DFT results

| crystal | system | functional | remark | quadrupole coupling C_Q of ¹⁷O [MHz] |
|---|---|---|---|---|
| amorphous InGaZnO4 (cooled at 3 K/ps) | O atom (bonded to 1 In, 1 Ga and 1 Zn at 1.84 to 2.07 Å), defect-free, quenched sample 2 | LAK on r2SCAN geometries | such values missed their lab check; a learned potential made the glass | 3.97 |